Computed values

Crystal	Symmetry	Case	Method	Remark	Result
In4AlGaP4As2	No. 3	Sn_As, 1 in every 4 substituted	DFT (PBEsol)	doubtful	total magnetization of the cell 0.281 Bohr magnetons; largest on-site spin moment 0.066 Bohr magnetons
barium silicide BaSi	No. 63	(100) slab, 7.6 Å thick layer	SevenNet-0 (machine-learned potential)	-	surface energy 0.5 J/m²
HfSiC2	No. 160	Al_Si, 1 in every 7 substituted	r2SCAN meta-GGA	doubtful: the k-points may have missed a band edge, or a crossing of bands	computed widest gap in the density of states around EF 1.641 eV; computed gap between the highest occupied and lowest unoccupied levels 0.000 eV
fluorite-type CoSi2	Fm-3m	(111) surface, 15.3 Å film	WC	-	electronic density of states near the Fermi level (within about 0.2 eV) 0.450 states/eV per atom
ZrSSe	No. 186	-	PBE+D3(BJ)	doubtful	electronic density of states near the Fermi level (within about 0.4 eV) 0.252 states/eV per atom
Cd3HgSTe3	No. 6	I_Te (site 2 of 3), 1 in every 12 substituted	DFT (PBEsol)	-	computed gap between the highest occupied and lowest unoccupied levels 0.000 eV
Mo2P2O	R-3m	-	PET-MAD-S 1.6 (machine-learned potential)	-	C11 182.9 GPa; C12 175.7 GPa; C13 32.13 GPa; C33 353.9 GPa; C44 31.33 GPa
In3GaSb4	P-43m	-	PET-MAD-S 1.6+D3(BJ) (machine-learned potential)	-	polycrystalline longitudinal sound velocity 3.615 km/s; polycrystalline transverse sound velocity 1.957 km/s; θD^el 203.0 K